Computed values

When the reaction Ru(chd)(CO)3 → Ru(chd)(CO)2* + CO (Ru(chd)(CO)3 = tricarbonyl(1,3-cyclohexadiene)ruthenium) at a full inhibitor layer of bis(dimethylamino)dimethylsilane (bound by SiMe2(NMe2)2 + H* → SiC4H12N* + C2H7N; 2.1 per nm²) on amorphous SiO2 with 4.1 OH per nm² (1.45 nm² cell) is calculated with r2SCAN+rVV10 (remark: not checked against measurements; one patch of a glass that a learned potential made; the slab has a lower form), the transition-state energy (relative to the separated reactants) is 1.48 eV, the activation barrier (from the adsorbed state) is 2.22 eV, the shift of the transition-state energy by the inhibitor (inhibited less uninhibited surface, each at its best site) is 0.61 eV, the reaction energy (from the separated reactants to the adsorbed products) is 1.21 eV and the reaction energy (from the separated reactants to the separated products) is 1.26 eV.